Simulation summary

We ran r²SCAN on AlNbNiRu (space group F-43m, #216) and found that its a-axis lattice constant is 6.080 Å, its ρ is 8.266 g/cm3, its average nearest-neighbor distance is 2.633 Å and its closest atom–atom distance is 2.633 Å.
When GaNb2Pd4Tl (space group Pmmm, #47) is calculated with r²SCAN, the a-axis lattice constant is 2.912 Å, the unit-cell parameter b is 5.869 Å, the c is 7.676 Å, the ρ is 11.21 g/cm3, the average nearest-neighbor distance is 2.797 Å and the Tl–neighbour distance averaged over the 12 closest atoms is 2.869 Å.